First-principles data

Within r2SCAN+D3(BJ)-ATM, AsGa2S3Sc (space group Cm) (remark: doubtful) is found to have a mean high-frequency relative permittivity of 6.328 and a n∞ (orientational average) of 2.515.
BiBr4CdCl2In (space group C2) was studied in DFT (PBEsol), where its mean high-frequency relative permittivity equals 4.664 and its n∞ (orientational average) equals 2.160.
Within HLE16, Mg2SiTe4 (space group I-42m) is found to have a mean high-frequency relative permittivity of 4.913 and a n∞ (orientational average) of 2.216.
Within DFT (PBEsol), BaCaS4Si (space group P21/m) is found to have a mean high-frequency relative permittivity of 5.149 and a n∞ (orientational average) of 2.269.
Within DFT (PBEsol), As2Na4Zn (space group R-3m) (remark: doubtful) is found to have a mean high-frequency relative permittivity of 6.519, a lattice thermal conductivity (κxx + κyy + κzz)/3 at 300 K of 1.609 W/m·K, a κph(300 K) perpendicular to the c axis of 1.754 W/m·K, a lattice thermal conductivity κL along c at 300 K of 1.319 W/m·K, an orientation-averaged phonon thermal conductivity at 300 K for isotopically pure material of 1.612 W/m·K and a n∞ (orientational average) of 2.553.
Within DFT (PBEsol), MgPbSe2 (space group P-3m1) (remark: doubtful) is found to have a mean high-frequency relative permittivity of 11.73 and a n∞ (orientational average) of 3.424.
Within DFT (PBEsol), Au2CsRbSe4Te2 (space group C2) (+1% [100] uniaxial strain, lateral dimensions fixed) (remark: doubtful) is found to have a mean high-frequency relative permittivity of 10.17 and a n∞ (orientational average) of 3.189.
Ge2N8PbSi3 (space group R-3m) was studied in DFT (PBEsol) (remark: doubtful), where its mean high-frequency relative permittivity equals 7.039, its lattice thermal conductivity (κxx + κyy + κzz)/3 at 300 K equals 18.61 W/m·K, its κph(300 K) perpendicular to the c axis equals 17.55 W/m·K, its lattice thermal conductivity κL along c at 300 K equals 20.75 W/m·K, its orientation-averaged phonon thermal conductivity at 300 K for isotopically pure material equals 18.95 W/m·K and its n∞ (orientational average) equals 2.653.
orthorhombic LaGaO3 (space group Pnma) was studied in r2SCAN meta-GGA, where its mean high-frequency relative permittivity equals 4.631 and its n∞ (orientational average) equals 2.152.
Within r2SCAN meta-GGA, AlN3Y2 (space group Immm) is found to have a mean high-frequency relative permittivity of 7.705 and a n∞ (orientational average) of 2.776.
Ba2OS3Sn (space group Immm) was studied in r2SCAN meta-GGA (remark: doubtful), where its mean high-frequency relative permittivity equals 5.712 and its n∞ (orientational average) equals 2.390.
NaCaCdInBr6 (space group R3) was studied in DFT (PBEsol), where its mean high-frequency relative permittivity equals 3.978 and its n∞ (orientational average) equals 1.994.
Within AM05, AgAsCaO4 (space group I-4) is found to have a mean high-frequency relative permittivity of 3.037 and a n∞ (orientational average) of 1.743.
Cd2Mg2SSe2Te (space group Amm2) was studied in DFT (PBEsol) (remark: doubtful), where its mean high-frequency relative permittivity equals 6.140 and its n∞ (orientational average) equals 2.478.
Within r2SCAN+D3(BJ)-ATM, Hg2Mg2S5Zn (space group Cm) is found to have a mean high-frequency relative permittivity of 5.606 and a n∞ (orientational average) of 2.368.
Within DFT (PBEsol), Cd2Mg2SSe3 (space group P3m1) (-1% isotropic strain within the (11-20) plane) (remark: doubtful) is found to have a mean high-frequency relative permittivity of 5.743 and a n∞ (orientational average) of 2.396.
Within r2SCAN meta-GGA, CsI4In2Tl (space group P2/m) (+0.5% [010] uniaxial strain) is found to have a mean high-frequency relative permittivity of 4.715 and a n∞ (orientational average) of 2.171.
Within SOGGA, Ag2GeSiS4 (space group Fmm2) (remark: doubtful) is found to have a mean high-frequency relative permittivity of 8.480 and a n∞ (orientational average) of 2.912.
Ge2O8TiZr (space group Immm) was studied in DFT (PBEsol), where its mean high-frequency relative permittivity equals 5.446 and its n∞ (orientational average) equals 2.334.
Within DFT (PBEsol), Mg4ZnCdO6 (space group C2/m) is found to have a mean high-frequency relative permittivity of 3.999 and a n∞ (orientational average) of 2.000.
C4CdN8Sr2Zn (space group Amm2) was studied in DFT (PBEsol), where its mean high-frequency relative permittivity equals 3.610 and its n∞ (orientational average) equals 1.900.
KSe (space group P63/mmc) was studied in DFT (PBEsol) (remark: doubtful), where its mean high-frequency relative permittivity equals 4.401 and its n∞ (orientational average) equals 2.098.
BiO12Sb5W (space group P1) was studied in DFT (PBEsol), where its mean high-frequency relative permittivity equals 6.167 and its n∞ (orientational average) equals 2.483.
Within DFT (PBEsol), Na2O4PTl (space group I-42m) is found to have a mean high-frequency relative permittivity of 3.444, a n∞ (orientational average) of 1.856 and a birefringence (ne − no) of 0.015.